First-principles data

Calculations on F on O's site next to La on Hf's site in HfO2 (Pca21) (in its lowest form at each charge) with DFT-r2SCAN (remark: not checked against measurements) yield a minimum principal component of the elastic dipole tensor for q = 0 (positive = expansive) of 15.9 eV, an intermediate eigenvalue of the elastic dipole tensor in charge state 0 (positive for lattice expansion) of 17.2 eV and a largest principal value of the elastic dipole tensor in charge state 0 (positive for lattice expansion) of 24.8 eV.